Simulation summary

Formula; Symmetry; System; Method; Formation energy [eV]
orthorhombic yttrium chromium germanide YCr₆Ge₆; No. 38; neutral Ge vacancy (V(Ge)), Wyckoff position 4e at (0.5, 0.16, 0.51), Ge-rich limit; r²SCAN; 1.91
cubic Mo₄GaS₈; -; neutral Ga vacancy (V(Ga)), μ_Ga at the Ga-rich limit; r²SCAN; 3.09
α-Ta₃Ge; -; neutral Ge vacancy (V(Ge)), μ_Ge at the Ge-rich limit; r²SCAN; 3.57
orthorhombic Cd₂GeP₄; No. 62; neutral Ge vacancy (V(Ge)), μ_Ge at the Ge-rich limit; r²SCAN; 1.61
LuNi2 Laves phase; Fd-3m; neutral Ni vacancy, Ni-rich; r²SCAN; 2.29
cubic Li₂CdPb intermetallic; No. 225; neutral Li vacancy (V(Li)), μ_Li at the Li-rich limit; r²SCAN; 0.89
full-Heusler MnRh₂Ge; -; neutral Rh vacancy (V(Rh)), μ_Rh at the Rh-rich limit; r²SCAN; 0.78
tetragonal MoBaO₄; -; neutral O vacancy (V(O)), μ_O at the O-rich limit; r²SCAN; 5.26